Simulation summary

compound & space group & method & result \\
\hline
Sr2NCl & R-3m & r2SCAN meta-GGA & ρ 4.05 g/cc; energy relative to competing phases -95 meV atom⁻¹; atomisation energy per atom 4.10 eV per atom \\
Fe6Ga2N & P4/mmm & r2SCAN meta-GGA & ρ 7.80 g/cc; energy relative to competing phases 99 meV atom⁻¹; atomisation energy per atom 4.38 eV per atom; density of states at the Fermi energy 0.33 per eV per atom \\
AuSeO3 & P-1 & vdW-DF3-opt2 & ρ 6.92 g/cc; energy relative to competing phases 31 meV atom⁻¹ \\
delafossite CuInO2 & R-3m & r2SCAN meta-GGA & ρ 6.39 g/cc; energy relative to competing phases 21 meV atom⁻¹; atomisation energy per atom 4.32 eV per atom \\